Calculated properties

Crystal & Space group & Theory & Remark & Electron effective mass [m_e] \\
\hline
rhombohedral calcium aluminum bismuth oxide (Ca2AlBiO6) & #146 & PBEsol+D3 & - & 0.53 \\
tetragonal titanium platinum oxide (TiPtO4) & #109 & LDA & - & 0.93 \\
RaCd2As2 & P-3m1 & HISS & - & 0.07 \\
orthorhombic In2Al2GaP4As & #44 & MVS & doubtful & 0.38 \\
monoclinic NaC2N2Br & #12 & PBEsol & doubtful & 1.03 \\
tetragonal cesium potassium magnesium arsenide (CsKMg2As2) & #99 & PBEsol & - & 0.14 \\
orthorhombic Al6P3As2Sb & #25 & HSEsol & - & 0.29 \\
tetragonal rubidium potassium selenide (Rb3KSe2) & #115 & LDA & - & 0.30 \\
monoclinic Rb2TeBr3Cl3 & #8 & vdW-DF3-opt1 & doubtful & 0.43 \\
LiZrPdAl & F-43m & r2SCAN & - & 1.06 \\
BaInSnH & P3m1 & vdW-DF-C09 & - & 0.05 \\
monoclinic Na2YSbS4 & #10 & PBEsol & doubtful & 0.30 \\
CaY2SnO6 & R3 & r2SCAN & - & 0.49 \\
MgHg3S2Te2 & R3m & HISS & doubtful: the gap is so narrow that the bands may be inverted & 0.07 \\
tetragonal barium aluminum gallium telluride (Ba2AlGa3Te8) & #111 & N12 & - & 0.27 \\
tetragonal Zn2SiO4 & #121 & PBEsol & - & 0.35 \\